Compound, System, Theory, Result
Mg-Hf co-doped wurtzite AlN with 8.33% Mg and 8.33% Hf on the cation sites, "(0001) film at +3% biaxial strain, one quasi-random Al40Mg4Hf4N48 cell", r2SCAN+rVV10, mean Bader charge on Al atoms 2.49 e; mean Bader charge on Mg atoms 1.70 e; mean Bader charge on Hf atoms 2.35 e; mean Bader charge on N atoms -2.42 e
yttrium-doped wurtzite Al₀.₇₅Sc₀.₂₅N (2.08% of cation sites), "stress-free, one quasi-random Al35Sc12YN48 cell", r2SCAN+rVV10, mean Bader charge on Al atoms 2.49 e; mean Bader charge on Sc atoms 1.88 e; mean Bader charge on Y atoms 1.95 e; mean Bader charge on N atoms -2.33 e